Calculated properties

Task: estimate the DFT-r2SCAN result for an O atom (bonded to 2 In and 2 Zn at 1.96 to 2.15 Å) in low-density amorphous InGaZnO₄ (5.53 g/cm³) (quenched, defect-free, sample ID 6) (remark: such values missed their lab check; a learned potential made the glass; the sign means little, as η is near 1).
Answer: quadrupole coupling C_Q of ¹⁷O -2.58 MHz and field-gradient asymmetry η 0.99

Task: estimate the DFT-r2SCAN result for an O atom (bonded to 3 In; 3.84 Å from the defect) at an O vacancy (charge 0; the missing O was bonded to 3 In; nearest metals In at 1.6 Å, In at 2.0 Å, In at 2.2 Å, Ga at 3.0 Å and Zn at 3.2 Å) in a-In–Ga–Zn–O with cation ratio In:Ga:Zn = 4:2:3 (remark: such values missed their lab check; a learned potential made the glass).
Answer: quadrupole coupling C_Q of ¹⁷O 6.06 MHz and field-gradient asymmetry η 0.20

Q: What does DFT-r2SCAN give for an O atom (bonded to 3 Ga; to 4 Ga without the defect; 2.62 Å from the defect) at interstitial H (charge -1; as H on metal; nearest metals Ga at 1.6 Å, Ga at 2.3 Å, Ga at 2.6 Å, Ga at 2.7 Å and Ga at 3.1 Å) in am-Ga₂O₃ (remark: such values missed their lab check; a learned potential made the glass; usually not the lowest form at this charge; includes a lasting rearrangement of the glass)?
A: The quadrupole coupling C_Q of ¹⁷O is 4.59 MHz and the field-gradient asymmetry η is 0.64.

Q: What does r2SCAN with semicore states give for an O atom (bonded to 1 In, 1 Ga and 2 Zn at 1.92 to 2.17 Å) in a-In–Ga–Zn–O with cation ratio In:Ga:Zn = 3:1:1 (quenched, defect-free, sample ID 2) (remark: such values missed their lab check; a learned potential made the glass)?
A: The quadrupole coupling C_Q of ¹⁷O is -2.32 MHz.

Q: What does HSE06 on r2SCAN geometries give for an O atom (bonded to 3 Ga; 2.81 Å from the defect) at an O vacancy holding one H (charge -1; as H on metal; the missing O was bonded to 1 In and 2 Ga; nearest metals Ga at 1.8 Å, Ga at 2.0 Å, Ga at 2.8 Å, In at 3.0 Å and Zn at 3.3 Å) in amorphous In-Ga-Zn oxide (In:Ga:Zn = 1:3:2) (remark: such values missed their lab check; a learned potential made the glass; metals trap two of the electrons, and in HSE06 such forms are almost never as stable as charge +1; includes a lasting rearrangement of the glass)?
A: The quadrupole coupling C_Q of ¹⁷O is 5.25 MHz.

Q: What does HSE06 on r2SCAN geometries give for an O atom (bonded to 3 Zn; 3.35 Å from the defect) at interstitial H (charge -1; as a hydroxyl; nearest metals Zn at 2.3 Å, Zn at 2.4 Å, Zn at 2.8 Å, Zn at 2.8 Å and In at 2.8 Å) in a-In–Ga–Zn–O with cation ratio In:Ga:Zn = 5:1:6 (remark: such values missed their lab check; a learned potential made the glass; it may ionize in a larger cell; metals trap two of the electrons, and in HSE06 such forms are almost never as stable as charge +1; includes a lasting rearrangement of the glass)?
A: The quadrupole coupling C_Q of ¹⁷O is 4.21 MHz.

Task: estimate the HSE06 on r2SCAN geometries result for an O atom (bonded to 2 In, 1 Ga and 1 Zn; 3.88 Å from the defect) at interstitial H (charge -1; as H on metal; nearest metals Zn at 1.6 Å, In at 1.8 Å, In at 3.2 Å, In at 3.4 Å and Ga at 3.5 Å) in a-In–Ga–Zn–O with cation ratio In:Ga:Zn = 2:1:1 (remark: such values missed their lab check; a learned potential made the glass; usually not the lowest form at this charge; includes a lasting rearrangement of the glass).
Answer: quadrupole coupling C_Q of ¹⁷O -1.43 MHz

Task: estimate the DFT-r2SCAN result for an O atom (bonded to 2 In and 2 Zn at 1.94 to 2.32 Å) (the higher in coupling of 2 such) in a-In–Ga–Zn–O with cation ratio In:Ga:Zn = 2:1:3 (quenched, defect-free, sample ID 2) (remark: such values missed their lab check; a learned potential made the glass).
Answer: quadrupole coupling C_Q of ¹⁷O -1.30 MHz and field-gradient asymmetry η 0.12

Task: estimate the HSE06 on r2SCAN geometries result for an O atom (bonded to 1 Ga and 2 Zn; 3.15 Å from the defect) at interstitial H (charge -1; as a hydroxyl; nearest metals Ga at 2.3 Å, Ga at 2.5 Å, Ga at 2.6 Å, Zn at 3.1 Å and Zn at 3.1 Å) in amorphous gallium-zinc oxide (1:2 Ga:Zn) (remark: such values missed their lab check; a learned potential made the glass; metals trap two of the electrons, and in HSE06 such forms are almost never as stable as charge +1).
Answer: quadrupole coupling C_Q of ¹⁷O 4.82 MHz

Q: What does LAK on r2SCAN geometries give for an O atom (bonded to 2 In and 1 Ga; 3.43 Å from the defect) at interstitial H (charge +1; as a hydroxyl; nearest metals Ga at 2.4 Å, Ga at 2.5 Å, Ga at 2.6 Å, Ga at 2.6 Å and In at 2.7 Å) in a-In–Ga–Zn–O with cation ratio In:Ga:Zn = 1:4:1 (remark: such values missed their lab check; a learned potential made the glass; the sign means little, as η is near 1)?
A: The quadrupole coupling C_Q of ¹⁷O is -3.87 MHz.

Task: estimate the DFT-r2SCAN result for an O atom (bonded to 3 Ga at 1.85 to 1.95 Å) in amorphous indium-gallium oxide (1:2 In:Ga) (quenched, defect-free, sample ID 2) (remark: such values missed their lab check; a learned potential made the glass).
Answer: quadrupole coupling C_Q of ¹⁷O 4.17 MHz and field-gradient asymmetry η 0.44

Task: estimate the DFT-r2SCAN result for an O atom (bonded to 3 In; 2.25 Å from the defect) at interstitial H (charge -1; as H on metal; nearest metals Zn at 1.6 Å, In at 1.8 Å, In at 3.0 Å, Ga at 3.2 Å and In at 3.2 Å) in a-In–Ga–Zn–O with cation ratio In:Ga:Zn = 4:1:1 (remark: such values missed their lab check; a learned potential made the glass; usually not the lowest form at this charge).
Answer: quadrupole coupling C_Q of ¹⁷O 3.48 MHz and field-gradient asymmetry η 0.48

Q: What does HSE06 on r2SCAN geometries give for an O atom (bonded to 3 In and 2 Zn at 2.10 to 2.49 Å) in a-In–Ga–Zn–O with cation ratio In:Ga:Zn = 5:1:3 (quenched, defect-free, sample ID 2) (remark: such values missed their lab check; a learned potential made the glass)?
A: The quadrupole coupling C_Q of ¹⁷O is 1.32 MHz.

Q: What does DFT-r2SCAN give for an O atom (bonded to 2 In and 2 Zn; 3.61 Å from the defect) at interstitial H (charge +1; as a hydroxyl; nearest metals Zn at 2.7 Å, In at 2.7 Å, In at 2.9 Å, Zn at 3.0 Å and In at 3.2 Å) in amorphous indium-zinc oxide (2:1 In:Zn) (remark: such values missed their lab check; a learned potential made the glass)?
A: The quadrupole coupling C_Q of ¹⁷O is -3.30 MHz and the field-gradient asymmetry η is 0.77.

Q: What does LAK on r2SCAN geometries give for an O atom (bonded to 1 In and 3 Zn; 3.10 Å from the defect) at an O vacancy holding two H (charge +2; as one H on metal and a hydroxyl; the missing O was bonded to 3 In; nearest metals In at 2.1 Å, In at 2.2 Å, In at 2.9 Å, Zn at 3.5 Å and In at 3.6 Å) in amorphous indium-zinc oxide (1:5 In:Zn) (remark: such values missed their lab check; a learned potential made the glass)?
A: The quadrupole coupling C_Q of ¹⁷O is 1.70 MHz.

Q: What does LAK on r2SCAN geometries give for an O atom (bonded to 1 In and 2 Ga at 1.85 to 2.15 Å) in a-In–Ga–Zn–O with cation ratio In:Ga:Zn = 2:2:1 (quenched, defect-free, sample ID 4) (remark: such values missed their lab check; a learned potential made the glass)?
A: The quadrupole coupling C_Q of ¹⁷O is 5.33 MHz.